Calculated properties

| Crystal | Space group | Case | Method | Surface formation energy [J/m²] |
|---|---|---|---|---|
| PdTl | #221 | (2 2 1) facet | r²SCAN+rVV10 | 0.91 |
| SiSeS | I212121 | (011) surface, another cut | r²SCAN+rVV10 | 0.89 |
| CeCo4B4-type B4Rh4Y | - | (1 1 0) facet | r2SCAN | 1.90 |
| CaW2Al4 | I4/mmm | (110) surface | r2SCAN | 1.67 |
| BaNiSn3 | #107 | (0 0 1) facet, NM calculation | PBE | 0.67 |
| TlS | Fm-3m | (111) surface | PBE | 0.11 |
| Pd4InSb3 | Imm2 | (100) surface | r²SCAN+rVV10 | 1.16 |
| Ba2Y2Pd3Au | Pmm2 | (001) surface | r2SCAN | 0.22 |